{"formula": "CoNiAgIr", "sg": "Pmm2", "case": "at the lattice parameters of CoNiAgCu", "xc": "DFT (PBEsol)", "magnetization M [μ_B/atom]": 0.61}
{"formula": "In3AlAs2SbP", "sg": "Cm", "xc": "PBEsol+D3(BJ)", "remark": "doubtful: the gap is so narrow that the bands may be inverted", "conduction-band effective mass [m_e]": 0.04}